Simulation summary

Q: What does r2SCAN+rVV10 give for Cs3Sm2TmSe6 (cesium samarium thulium selenide) (C2/m)?
A: The minimum thulium–selenium bond distance d_min is 2.85 angstrom, the minimum samarium–selenium bond distance d_min is 2.93 angstrom and the minimum cesium–selenium bond distance d_min is 3.55 angstrom.